Simulation summary

Q: What does HSE06-D3(BJ)//r2SCAN+rVV10 with a ωB97M-V cluster correction give for the etch step (*Si)(*SiH)SiCl2 + Cl2(g) → (*SiH)SiCl3 + *SiCl (Cl2 breaking the Si-Si back bond; once the site has reacted with 1 HCl) on Si(110) with a single hydrogen atom chemisorbed on each first-layer silicon atom (1.25 nm² cell) (remark: not checked against measurements)?
A: The adsorption energy before reaction (negative if bound) is -0.23 eV and the reaction energy (from the separated reactants to the product) is -4.39 eV.

Q: What does RPBE//r2SCAN+rVV10 give for the etch step (*O)2SiF2 + CF4(g) → (*O)SiF3 + *OCF3 (CF4 breaking the Si-O back bond; once the site has reacted with 1 HF) on α-cristobalite SiO2(101) surface with a coverage of 4.9 F/nm² (1.63 nm² cell) (remark: not checked against measurements)?
A: The adsorption energy before reaction (negative if bound) is 0.21 eV, the reaction energy (from the separated reactants to the product) is 1.47 eV and the reaction energy (from the separated reactants to the product, at the best site found) is 0.95 eV.